First-principles data

With r2SCAN, we obtain for La2GaSi3 [Pmm2] a plasma frequency of 4.52 eV, a rms Fermi velocity of 5.77 ×10⁵ m/s, a resistivity times mean free path of 15.0 ×10⁻¹⁶ Ω m², a lowest plasma frequency of 3.45 eV, a highest plasma frequency of 5.42 eV and a resistivity times mean free path along best axis of 11.4 ×10⁻¹⁶ Ω m².
Calculations on orthorhombic Ag₂Pt₂Sr₅ [No. 64] with r2SCAN yield a states at the Fermi level of 0.46 per eV per atom.
Calculations on monoclinic Ca₂Fe₂Ge₂N [No. 12] with r2SCAN (remark: metallic, and in good metals electrons carry most of the heat) yield a bulk over shear modulus of 1.58, a longitudinal sound speed of 5.46 km/s, a transverse sound speed of 3.20 km/s, a mean sound speed of 3.55 km/s, a Debye temperature of 411 K and a minimum lattice thermal conductivity of 1.0 W/(m K).
With r2SCAN, we obtain for monoclinic C₂HoKO₆ [No. 15] a distance to the next valence band of 0.39 eV.
Calculations on Rb2Cu(CO3)2 [C2/m] with r²SCAN+U yield an energy of formation of -1.7 eV per atom.
With r²SCAN+rVV10, we obtain for monoclinic AsCsHRb [No. 8] an electron mass (along b) of 0.22 m_e, an electron mass (at 9° from the normal to the bc plane) of 0.28 m_e and an electron mass (at 9° from c) of 0.48 m_e.
Calculations on ScMoSi [Pnma] with r2SCAN yield a states at the Fermi level per eV per atom of its element (Sc 3d) of 0.57, a states at the Fermi level per eV per atom of its element (Mo 4d) of 0.70 and a states at the Fermi level per eV per atom of its element (Si 3p) of 0.11.
Calculations on orthorhombic Cl₈CoLi₅ [No. 65] with r²SCAN+U yield an electron mass (along c) of 3.3 m_e and an electron mass (along a) of 3.9 m_e.
Calculations on EuBi2O4Br [P4/mmm] with r2SCAN yield a largest spin moment within a sphere of 6.00 μB.
Calculations on orthorhombic B₂Ni₅O₁₀Zr [No. 26] with HSE06 yield a calculated band gap of 3.0 eV.
With r2SCAN, we obtain for K3CaPu2O6 [C2/m] a volume of 17 Å³ per atom.
Calculations on tetragonal Co₂IrSc₅ [No. 140] with r2SCAN yield a states at the Fermi level of 0.64 per eV per atom.
Calculations on tetragonal Ba₂Ge₃Pd₄Zn [No. 115] with r2SCAN yield an electrons per atom (filled shells, Ba 5p) of 6.0, a band centre from the Fermi level (filled shells, Ba 5p) of -13.30 eV, an electrons per atom (filled shells, Pd 4d) of 9.4, a band centre from the Fermi level (filled shells, Pd 4d) of -3.26 eV, an electrons per atom (filled shells, Zn 3d) of 10 and a band centre from the Fermi level (filled shells, Zn 3d) of -7.38 eV.
With r²SCAN+rVV10, we obtain for orthorhombic Br₇KNa₂Sn₂ [No. 44] a distance to the next valence band of 0.41 eV.
With r2SCAN, we obtain for Zr2CrB6 [P6/mmm] a bulk modulus of 230 GPa.
Calculations on PdSe2 [R-3m] with r²SCAN+rVV10 yield a reflectance (450 nm) of 57 %, a reflectance (550 nm) of 55 %, a reflectance (633 nm) of 53 % and a reflectance (650 nm) of 53 %.
With r²SCAN+rVV10 shifted to the HSE06 gap, we obtain for orthorhombic ordered Hg₀.₅Cd₀.₅S [No. 33] a refractive index at long wavelengths of 2.54, an electronic permittivity of 6.44, a refractive index at 589 nm of 2.66, a birefringence at long wavelengths of 0.004, a birefringence at 589 nm of 0.036 and an onset of direct absorption at 1 per μm of 1.35 eV.
Calculations on K3ZnF6 [P21/c] with r2SCAN yield a magnetisation of 0.072 T and a spin polarisation at Fermi level of -100 %.
Calculations on monoclinic MoO₁₂Rb₂U₃ [No. 12] with r²SCAN+U yield a magnetisation of 0.071 T.
Calculations on UTaN2 [Pnma] with r2SCAN yield an electrons per atom (filled shells, N 2p) of 3.9 and a band centre from the Fermi level (filled shells, N 2p) of -5.14 eV.
With r2SCAN, we obtain for tetragonal As₂GdO₂YZn₂ [No. 99] a volume of 17 Å³ per atom.
With r2SCAN, we obtain for trigonal Na₂O₈P₂Ti [No. 147] a field gradient Vzz (Na) of -1.72 ×10²¹ V/m², a field gradient's asymmetry (Na) of 0.00, a quadrupole coupling size (Na) of 4.34 MHz, a highest NQR line (Na) of 2.17 MHz, a field gradient Vzz (Ti) of -0.39 ×10²¹ V/m² and a field gradient's asymmetry (Ti) of 0.00.
Calculations on triclinic C₁₆H₁₃CuIN₂P [No. 2] with r²SCAN+SOC yield a valence spin splitting of 0.00 meV, a valence spin splitting coefficient α of 0.00 eV Å, a conduction spin splitting of 0.00 meV and a conduction spin splitting coefficient α of 0.00 eV Å.
Calculations on Hf4Pd15Al [P4/mmm] with r2SCAN yield an absorption of a small sphere in water (400 to 700 nm) of 7.5 μm²/μm³ and an absorption of a small sphere in water (700 to 1350 nm) of 1.9 μm²/μm³.